First-principles data

Calculations on a neutral N vacancy (site 6 of 6) in YSc4InN6 in P3m1 (36-atom cell, chemical potentials of the pure elements) with r2SCAN meta-GGA yield a defect formation energy of 2.2 eV.
With r2SCAN-L, we obtain for a neutral Sc vacancy (next to 2 Se) in Sc6Te2Se in C2/m (27-atom cell, chemical potentials of the pure elements) (remark: doubtful: it includes the strain energy of another functional's geometry) a defect formation energy of 0.5 eV.
With GGA-PBEsol, we obtain for Ge incorporated on the Al sublattice (site 1 of 2) in In2Ga3Al2P7 in R3m (16.7% Ge doping) (remark: doubtful) a net spin moment of the cell of 0.250 μB and a largest spin moment on one atom of 0.037 μB.
With MGGAC, we obtain for the (0 0 1) facet of La2IrRhB2N2 in P-4m2 (t_film = 22.5 Å) a work function of 1.7 eV.
Calculations on InGa2Te4 in I-42m with PET-OMAD-S (machine-learned potential) (remark: doubtful: it relaxed to a cell whose proportions differ from the given one's by over 8%) yield a bulk modulus of 24 GPa.
With GGA-PBEsol, we obtain for the (0 0 1) facet of SrPd4Si2 in P4_2/mnm (t_film = 5.6 Å) a density of states within about 0.2 eV of the Fermi level of 0.395 states/eV per atom.
With r2SCAN meta-GGA, we obtain for Si incorporated on the N sublattice (site 3 of 7) in Sc3In2Ga2N7 in R3m (4.76% Si doping) a lattice constant a of 3.216 Å, a lattice constant c of 54.36 Å, a mean distance from the doped site to its 6 nearest neighbours of 2.564 Å and a change in volume per atom of 4.725 %.
With r2SCAN meta-GGA, we obtain for the (1 0 1) facet of NaAlH4 in I4_1/a (t_film = 13.5 Å) an ionization energy of 5.9 eV.
Calculations on HfGeO4 in P-42_1m with DFT-LDA yield a computed smallest direct gap of 2.331 eV.
Calculations on a neutral Se antisite on the Te site (site 1 of 2) in ordered HfS0.25Se1.25Te0.5 in P3m1 (36 atoms per supercell) with rev-vdW-DF2 yield a density of states within about 0.4 eV of the Fermi level of 0.204 states/eV per atom.
Calculations on NiAu6Cu5 in Immm with GGA-PBEsol yield an elastic Debye temperature of 221.4 K.
Calculations on Ge incorporated on the Al sublattice in PdNi4AlP in P4/mmm (1 out of 4) with r2SCAN+SOC yield a substitution energy of 1.3 eV.
With HSE06+D3(BJ), we obtain for SeS in P1 a computed widest gap near the Fermi level of 1.943 eV and a computed gap between filled and empty levels of 1.943 eV.
Calculations on Na9TaV2Te12 in P3m1 with r2SCAN meta-GGA (remark: doubtful: the cell and its end members may not have kept one structure) yield an energy of mixing from Na3VTe4 and Na3TaTe4 in the I-43m structure of 0.883 meV/atom.
With r2SCAN meta-GGA, we obtain for the (100) surface of Pu2Pt2In in P4/mbm (11.3 Å film) (remark: not the ground state) a density of states within about 0.2 eV of the Fermi level of 1.092 states/eV per atom, a spin polarisation near the Fermi level of 56.17 % and a largest spin moment on one atom of 5.382 μB.
Calculations on W incorporated on the Mo sublattice (site 2 of 3) in TiMo3Ga2C2 in P3m1 (1 out of 12) with HSE06 hybrid DFT yield a density of states within about 0.4 eV of the Fermi level of 0.343 states/eV per atom.
With GAM, we obtain for Cl incorporated on the S sublattice (site 1 of 3) in La3NiInS7 in P6_3 (1 out of 14) (remark: not the ground state; doubtful: it includes the strain energy of another functional's geometry) a substitution energy of -0.6 eV.
With WC, we obtain for the (1 0 0) facet of Ru2PtCuAl2 in Cmmm (t_film = 8.3 Å) a density of states within about 0.2 eV of the Fermi level of 1.011 states/eV per atom.
Calculations on Sr4SnPbS6 in C2 with HSE06 hybrid DFT yield a median energy of the optical transitions of 5.290 eV.
Calculations on an atomically thin sheet of VCl3 in P-31m (2 layers thick) with rVV10 yield a net moment of 0.5 μB/atom.
With r2SCAN meta-GGA, we obtain for the (0 0 1) facet of Au2Ag3 in C2/m (t_film = 4.5 Å) a computed band gap of 0.0 eV.
Calculations on a (11-20) surface slab of SrCu3 (around 10 Å in thickness) with vdW-DF2 yield a work function of 3.7 eV.
Calculations on CuHgSeBr in Pmma with GGA-PBEsol yield a computed widest gap near the Fermi level of 0.530 eV and a computed gap between filled and empty levels of 0.530 eV.
With HSE06 hybrid DFT, we obtain for Zr2Al in Cmcm a volume of 20 Å³/atom.
Calculations on Sr8BiSb2AsBr4 in Pm with GGA-PBEsol yield a mean electron mass of 0.20 m_e.
Calculations on a neutral Sc antisite on the Pd site (site 3 of 5) in ScPd14Ag in P4/mmm (32-atom cell, chemical potentials of the pure elements) with r2SCAN meta-GGA yield a defect formation energy of -3.5 eV.
With HSE06 hybrid DFT, we obtain for the (1 1 0) facet of CaRu2Ga3 in Cmcm (t_film = 18.1 Å) (remark: doubtful: it includes the strain energy of another functional's geometry) a surface energy of 1.4 J/m2.
With HSE06 hybrid DFT, we obtain for the (11-20) surface of KNaHg2Br6 in R-3 (14.2 Å film) an ionization energy of 7.4 eV.
Calculations on the (1 0 0) facet of ordered In0.5Ga0.5S in P2_1/m (t_film = 12.7 Å) with PET-OMat-S (machine-learned potential) yield a surface energy of 0.1 J/m2.
With r2SCAN meta-GGA, we obtain for the (1 0 0) facet of Pt2Au in I4/mmm (t_film = 7.0 Å) a surface energy of 1.6 J/m2.
With optB86b-vdW, we obtain for Ru incorporated on the Ti sublattice in tetragonal perovskite PbTiO3 (1 out of 8) (remark: doubtful: it includes the strain energy of another functional's geometry) a substitution energy of 7.1 eV.
With r2SCAN+SOC, we obtain for NaPrTiO4 in P4/nmm a density of states within about 0.4 eV of the Fermi level of 0.406 states/eV per atom, a largest spin moment on one atom of 1.829 μB and a largest orbital moment on one atom, in size of 0.686 μB.